{"formula": "Co₂Cr₂O₇", "sg": "C2/m", "xc": "r2SCAN+U", "mass per unit volume [g cm⁻³]": 4.49, "energy relative to the most stable decomposition products [meV/atom]": 208}
{"formula": "CsCoFeO₄", "sg": "I-4", "xc": "r2SCAN", "maximum atomic magnetic moment μ_max [μB]": 3.20, "energy gain of the FM state over the most stable alternative spin configuration [meV per magnetic atom]": -691}
{"formula": "ScZr₂Si₃", "sg": "Cmcm", "xc": "PBE", "formation enthalpy [eV per atom]": -0.90}
{"formula": "LiMg₂MnO₄", "sg": "C2/c", "xc": "r2SCAN+U", "net magnetic moment μ [μ_B/atom]": 0.50}
{"formula": "LaYO3", "sg": "P3m1", "xc": "HSE06", "V/N [Å³ per atom]": 14.9}
{"formula": "BeSiN₂", "sg": "Pmc2₁", "xc": "r2SCAN", "net magnetic moment μ [μ_B/atom]": 0.00}
{"formula": "triclinic EuBO₃", "xc": "r2SCAN", "calculated direct gap Eg^dir [eV]": 0.33}
{"formula": "Ac₂CoMnO₆", "sg": "C2/m", "xc": "r2SCAN+U fit to orders", "spin-wave bandwidth (total-energy mapping method) [meV]": 172, "Curie-Weiss temperature from energy mapping [K]": 495, "spin-wave stiffness D from energy mapping [meV Å²]": 222}
{"formula": "Mn3Br8", "sg": "C2/m", "xc": "r2SCAN+rVV10", "V/N [Å³ per atom]": 27.0}
{"formula": "ordered CsMg₀.₅Hg₀.₅F₃", "sg": "Fm-3m", "xc": "DD-RSH-CAM with spin-orbit coupling", "calculated band gap Eg [eV]": 8.33}
{"formula": "demicheleite-(I) (BiSI)", "sg": "Pnma", "xc": "r2SCAN", "ε_elec from r2SCAN": 8.97}
{"formula": "MnAs₂O₆", "sg": "P-31m", "xc": "r2SCAN+U+rVV10", "maximum atomic magnetic moment μ_max [μB]": 4.32, "spontaneous magnetization [T]": 0.00, "energy gain of the FM state over the most stable alternative spin configuration [meV per magnetic atom]": -5}